formula	space group	case	theory	remark	result
TiRu₃RhAl₃	P4mm	-	HSE06	-	DOS within ~0.4 eV of E_F 0.336 states/eV per atom
TlHBr2	I4/mcm	(100) surface, 14.7 Å film	LDA	doubtful: it includes the strain energy of another functional's geometry	surface energy per unit area 0.22 J/m²
Engel's salt (KMgH₉C₂O₁₀)	-	V_{H}× defect (site 4 of 5), 46 atoms per supercell, pure elements as reference	MACE-MPA-0 (machine-learned potential)	-	formation enthalpy 2.55 eV
La₂FeGe₄	Amm2	(1 1 0) surface, 7.6 Å thick layer	PBEsol	doubtful	work function Φ 3.47 eV
Hf₃RhCo₂	Cmmm	-	r2SCAN	-	DOS within ~0.2 eV of E_F 1.021 states/eV per atom
Mg6AuGa	I4/mmm	(100) surface, 7.4 Å film	HSE06	doubtful: it includes the strain energy of another functional's geometry	surface energy per unit area 0.64 J/m²
SrLa₅In₆	Immm	(0 0 1) surface, 8.3 Å thick layer	PBEsol	-	DOS within ~0.2 eV of E_F 1.361 states/eV per atom
CrIr₂Ru₃	Amm2	-	LDA	doubtful: it includes the strain energy of another functional's geometry	formation energy from the elements -0.09 eV/atom
InGa₆As₇	I4̄m2	In_{As}× defect (site 1 of 4), calculated in a cell of 28 atoms	PBEsol	doubtful	total spin moment per cell 0.293 Bohr magnetons; highest spin magnetic moment among all atomic sites 0.035 Bohr magnetons
Mg₅Pt₃	P1̄	V_{Pt}× defect (8-fold site), calculated in a cell of 32 atoms	r2SCAN	-	DOS within ~0.4 eV of E_F 0.332 states/eV per atom
V₃B₂	P4/mbm	Sn_{V} defect (12-fold site), 1 out of 18	LDA	-	DOS within ~0.4 eV of E_F 0.422 states/eV per atom
Heusler MnCo₂Si	-	As_{Si} defect, 1 out of 8	PBEsol	-	DOS within ~0.4 eV of E_F 0.394 states/eV per atom; spin polarisation of the electronic states near the Fermi level 51.90 %; total spin moment per cell 41 Bohr magnetons; highest spin magnetic moment among all atomic sites 2.986 Bohr magnetons
Y₄IrAg₃	P4/mmm	-	r2SCAN	-	average volume per atom 22.8 Å^3/atom
SrAuP	P6₃/mmc	(112̄0) surface, 8.6 Å thick layer	mTASK	-	IP 3.09 eV
HfNb₂C₃	P3̄m1	Ti_{Nb} defect, 1 out of 8	HSE06	-	DOS within ~0.4 eV of E_F 0.222 states/eV per atom
CoAl₅	P3̄m1	Ga_{Al} defect (site 2 of 3), 1 out of 20	TM	-	DOS within ~0.4 eV of E_F 0.485 states/eV per atom; spin polarisation of the electronic states near the Fermi level -18.11 %; total spin moment per cell 2.519 Bohr magnetons; highest spin magnetic moment among all atomic sites 0.713 Bohr magnetons